DFT-HSE06 run on w-AlN, Zr incorporated on the Al sublattice adjacent to a native N interstitial (Zr_{Al}–Nᵢ), charge -1, spin 1/2, about C1 symmetry, nucleus: Al with 5 N at 1.89 to 1.97 Å, 1.89 Å from the atom with the most spin (remark: this charge is never the stable one) finished: aluminum-27 nuclear quadrupole coupling eQV_zz/h = 4.39 MHz, asymmetry parameter η = 0.84, spin-up minus spin-down electron count in the atom's Voronoi cell = 0.001 electrons, site-projected net spin of s character (PAW sphere) = -0.003 electrons, p-orbital spin population in the atom's PAW sphere = 0.001 electrons, d-orbital spin population in the atom's PAW sphere = 0.004 electrons
DFT-r2SCAN run on cubic Y₂O₃, Bi incorporated on the Y sublattice (Bi_{Y}), yttrium site having 6 oxygen neighbours, mean distance 2.28 Å, excess of spin-up over spin-down worth 0 μB at charge +2 and 1 μB at charge +1 (remark: one charge is never the lowest (negative U); from an extrapolated curve; such barriers missed their lab check, and real ones can be far lower) finished: ΔEb for electron capture, q = +2 (classical, from potential energy curves along the configuration coordinate) = 1.21 eV
HSE06-D3(BJ)//r2SCAN+rVV10 run on clean CuO(111), reaction Cu* + TiF4(g) → [1 Ti in Cu's place, with 2 F adsorbed]* + CuF2(g) at a top Cu atom (originally bonded to 3 O), 1.39 nm² surface cell (remark: not checked against measurements; r2SCAN+rVV10 distorts this crystal's cell) finished: reaction energy for the conversion step = 0.95 eV
optB88-vdW//rev-vdW-DF2 run on reaction Cu(dmap)2* → Cu(CH3N(CH3)CH2CH(CH2)O)(dmap)* + H* on Al-terminated θ-CuAl2(001) precovered with 1.6 dmap per nm², 1.83 nm² cell, dmap: 1-dimethylamino-2-propoxide (remark: the same calculation in rev-vdW-DF2 missed its lab check on clean surfaces' barriers; the layer rearranges into a higher form than its reference, and a lower one may exist; the surface itself rearranges) finished: reaction barrier measured from the adsorbed reactant = 2.06 eV
HSE06 on r2SCAN geometries run on amorphous In-Ga-Zn oxide (In:Ga:Zn = 4:1:1), O atom (bonded to 2 In and 2 Zn; 2.94 Å from the defect) at an O vacancy with one H 4.1 Å away (charge -1; as H on metal; the missing O was bonded to 3 In and 1 Ga; the metals nearest to the vacant site are In at 1.6 Å, In at 1.7 Å, In at 2.5 Å, In at 3.3 Å and In at 3.4 Å) (remark: such values missed their lab check; a learned potential made the glass; it may ionize in a larger cell; metals trap two of the electrons, and in HSE06 such forms are almost never as stable as charge +1) finished: ¹⁷O quadrupolar coupling constant C_Q = -2.01 MHz
r2SCAN+rVV10//rev-vdW-DF2 run on (CH₃)₃CNH₂/Pt(111) (remark: the same calculation in rev-vdW-DF2 missed its lab check on binding energies) finished: harmonic Gibbs free energy of adsorption at 10 Pa and 200 °C = -0.50 eV, harmonic Gibbs free energy of adsorption at 10 Pa and 300 °C = -0.23 eV, harmonic Gibbs free energy of adsorption at 10 Pa and 400 °C = 0.03 eV
HISS run on F_O defect in melt-quenched amorphous InGaZnO₄ (quench rate: 270 K/ps), at an O position whose bonds measured 1.87 and 1.98 Å to Zn and 2.08 and 2.22 Å to In before the defect was created (remark: a learned potential made the glass; not checked against measurements; one site in one model) finished: Fermi level, counted upwards from the conduction band minimum, at which the ion takes two electrons and parts into a neutral O vacancy and a distant ion (charge +1) = 0.50 eV
r2SCAN on HSE06 geometries run on B1 MgO, Ag incorporated on the Mg sublattice (Ag_{Mg}), charge +1, spin 1, about Oh symmetry, nucleus: Mg with 6 O at 2.06 to 2.11 Å, 4.25 Å from the atom with the most spin, mean of 6 alike (remark: the isotropic part lacks core polarization) finished: ²⁵Mg isotropic hyperfine coupling constant = -0.95 MHz, ²⁵Mg axial hyperfine parameter b (A∥ = a + 2b) = -0.29 MHz
DFT-HSE06 run on cubic ordered AlSb₀.₁₂₅As₀.₈₇₅ (F-43m), Be incorporated on the Al sublattice (Be_{Al}), ordered alloy, 16e site, 3 As + 1 Sb neighbours at a mean 2.49 Å (remark: not checked against measurements) finished: q_max (stable charge states) = 0.00 e, q_min (lowest stable charge state) = -1 e
DFT-r2SCAN run on a-InGaO (In:Ga = 3:1), O atom (bonded to 3 In and 1 Ga; 3.40 Å from the defect) at an O vacancy (charge 0; the missing O was bonded to 2 In and 1 Ga; nearest metals In at 1.9 Å, In at 2.1 Å, Ga at 2.1 Å, In at 3.4 Å and In at 3.5 Å) (remark: not checked against measurements; a learned potential made the glass; it may ionize in a larger cell; with the core hole its sign may differ) finished: initial-state O 1s core-level binding energy shift relative to the O average in the defect-free film = 0.33 eV, initial-state O 1s core-level binding energy shift relative to the same atom in the defect-free structure = -0.18 eV
PBEsol on HSE06 geometries run on 3C-SiC (F-43m), Ga incorporated on the Si sublattice (Ga_{Si}), 3C polytype, charge 0, spin 1/2, about C3v symmetry, nucleus: Si with 4 C at 1.87 to 1.89 Å, 4.9 Å from the atom with the most spin, mean of 3 alike finished: spin-up minus spin-down electron count in the atom's Voronoi cell = 0.007 electrons
r2SCAN+rVV10 run on Al_3 adsorbed on C54-phase TiSi₂(001), clean surface, lowest-energy structure found, unreacted with the surface (remark: this method missed its lab check; the thin slab distorts; the surface is metastable, as it has a lower form) finished: E_f/atom, referenced to the bulk metal = -0.03 eV, cluster binding energy per atom with respect to atoms in vacuum (> 0 if bound) = 3.77 eV
HISS run on rutile TiO₂ (P4₂/mnm), Au incorporated on the Ti sublattice (Au_{Ti}), total magnetic moment 0 μB for q = -1 and 1 μB for q = -2 (remark: depends on the cell's size; the host also self-traps holes; a lower state was found; such values missed their lab check) finished: emission FWHM at 0 K for hole capture in charge state -2 = 0.65 eV
DD-PBE0 on HSE06 geometries run on wurtzite GaN (P6₃mc), Ca incorporated on the Ga sublattice adjacent to Fe incorporated on the Ga sublattice (Ca_{Ga}–Fe_{Ga}), charge +1, spin 5/2, about Cs symmetry, nucleus: Ga with 4 N at 1.92 to 1.97 Å, 6.24 Å from the atom with the most spin, mean of 2 alike (remark: the ground state is unsure; the isotropic part lacks core polarization) finished: A_iso(⁶⁹Ga) = -18.1 MHz, ⁶⁹Ga anisotropic hyperfine parameter b (A∥ = a + 2b) = 0.43 MHz
HSE06 on r2SCAN geometries run on amorphous In-Ga oxide (In:Ga = 1:1), O atom (bonded to 2 In and 1 Ga; 3.08 Å from the defect) at interstitial H (charge -1; as a hydroxyl; nearest metals Ga at 2.3 Å, Ga at 2.5 Å, In at 2.5 Å, In at 3.2 Å and In at 3.2 Å) (remark: such values missed their lab check; a learned potential made the glass; metals trap two of the electrons, and in HSE06 such forms are almost never as stable as charge +1; includes a lasting rearrangement of the glass) finished: ¹⁷O quadrupolar coupling constant C_Q = 6.02 MHz
PBEsol ΔSCF on HSE06 geometries run on non-crystalline Al₂O₃ layer over a non-crystalline InGaZn₄O₇ underlayer, Zn atom (bonded to 3 O at 2.00 to 2.05 Å and 1 Zn at 2.78 Å; 1.7 Å from the defect's centre; 1.4 Å into the amorphous InGaZn4O7 from the interface) at an O vacancy (charge 0; 2.2 Å into the amorphous InGaZn4O7 from the interface) in a stack (remark: atoms' shifts narrowly missed their lab check; one small model of the interface) finished: ΔBE(Zn 2p) vs. the interior mean of defect-free amorphous InGaZn₄O₇ = 0.44 eV, initial-state contribution to the Zn 2p core-level shift relative to the mean line position inside defect-free amorphous InGaZn₄O₇ = 0.93 eV, ΔBE(Zn 2p), final-state component, w.r.t. avg. BE inside defect-free a-InGaZn₄O₇ = -0.49 eV
DFT-r2SCAN run on ordered Hf₀.₅Zr₀.₅O₂ (Pc), interstitial N atom (Nᵢ), net magnetization 1 μB (q = +4), 0 μB (q = +3), metastable geometry for q = +3 (remark: one charge is never the lowest (negative U); one charge would lose its carrier to a band; the host also self-traps holes; from an extrapolated curve; such barriers missed their lab check, and real ones can be far lower) finished: classical thermal barrier for hole capture from the 1D configuration-coordinate model, starting charge state +3 = 0.48 eV, Eb (Marcus), hole capture, q = +3 = 0.48 eV
DFT-PBEsol run on α-cristobalite SiO2(101) with 4.9 single silanols per nm², band of the O-H stretch of hydrogen-bonded OH bonded to Ge (the lower in wavenumber of 2 such; one mode per cell) at the reacting site after the step Ge-O-H* + Hf(NMe2)4 → Ge-O-Hf(NMe2)3* + HNMe2 (earlier: GeCl4 binds at O-H and loses Cl as HCl, then H2O replaces the grafted group's Cl with OH, releasing HCl (three times)), 1.6 nm² cell (remark: the product may have lower forms) finished: avg. bond length (stretching bonds) = 1.033 Å
DFT-PBEsol run on RhAl (Pm-3m), randomly placed Ti atoms on Al sites, 6.1 per 100 lattice sites, or 12% of the Al sites finished: typical nearest-neighbor distance d(Ti–Ti) = 3.45 Å, typical distance d(Ti–Al) to the closest Al atom = 2.98 Å, typical distance d(Ti–Rh) to the closest Rh atom = 2.58 Å, typical nearest-neighbor distance d(Al–Al) = 2.97 Å, typical distance d(Al–Rh) to the closest Rh atom = 2.58 Å, typical nearest-neighbor distance d(Rh–Rh) = 2.97 Å
r2SCAN on r2SCAN+rVV10 geometries run on pristine (010) facet of Pnma NiSi (smallest lattice constant b), surface Ni atom (bonded to 4 Si, and to S of the adsorbate; 0.2 Å above the adsorbate-free surface's top heavy atom) beside reacted SF4 (split into F2S (on Ni) and 2 × F (on Si)), coverage = 0.89/nm2 (remark: the thin slab distorts; the surface is metastable, as it has a lower form; other products may be lower) finished: Q_Bader of Ni (ground state) = -0.36 e, Bader atomic charge q(Ni) in the core-hole final state, hole charge counted = -0.03 e
r2SCAN+rVV10 run on amorphous SiOₓ with x = 1.5 (modelled as Si44O66), one He atom, at one cell's lowest site, centred 3.02 Å from the nearest atom of the undisturbed glass, closest contact He to O 3.03 Å (remark: not checked against measurements; the glass is a bond-switching model) finished: energy of solution from the gas phase (negative if energetically favourable) = -0.05 eV, ZPE term in the dissolution energy = 0.02 eV
r2SCAN+rVV10//rev-vdW-DF2 run on CH3CH2CH3 adsorbed on Co/Si-terminated CoSi2(110) (remark: the same calculation in rev-vdW-DF2 missed its lab check) finished: E_ads (negative if bound) = -0.43 eV, formation energy referenced to gas-phase CH₄ and H₂ = 1.08 eV
PBEsol ΔSCF on r2SCAN+rVV10 geometries run on hydroxylated α-Al₂O₃(0001) (15.3 bridging OH/nm²), O atom (in C3NiO3; bonded to C; one of 3 alike) of the adsorbed product of the step Ni(CO)4 → Ni(CO)3* + CO, coverage = 0.73/nm2 (remark: its lab check passed, but had no case like this; the product may have lower forms; less sure, as electrons probably drifted into a level that the hole pulls down) finished: O 1s core ionization energy (relative to the vacuum level of the surface with no adsorbate, calibrated using one experimental peak) = 538.15 eV, O 1s core-level shift with respect to the substrate line = 3.80 eV
ωB97M-V/C-PCM//B3LYP-D4 run on aqueous etching of the B–O linkage of the cluster BF₂-OSi(OH)₃, modelling borosilicate glass, by HF in combination with HCl, 3 additional explicit water molecules, 1 M preassociated etchant, associative pathway (remark: this method missed its lab check; rough, as its top isn't a saddle) finished: Gibbs energy of activation at 25 °C taken as the largest increase from the reactants or any preceding minimum = 54.5 kJ/mol, log10 of the per-bond transition state theory rate in s⁻¹ at 25 °C with 1 M preformed etchant complex = 3.2